self-trapped holes (a peroxide at charge +2) in amorphous InGaZnO4 of low density (5.53 g/cm³) (residing within a few Å of oxygen at the upper edge of the valence band, initially bound to gallium at 1.95 Å and to zinc at 1.97, 2.04 and 2.08 Å) was studied in hybrid DFT (HSE06) (remark: a learned potential made the glass; not checked against measurements, and a related check on crystals missed; one site in one model), where its E_CBM - E(2+/0) equals 1.30 eV and its E(2+/0) - E_VBM equals 1.09 eV.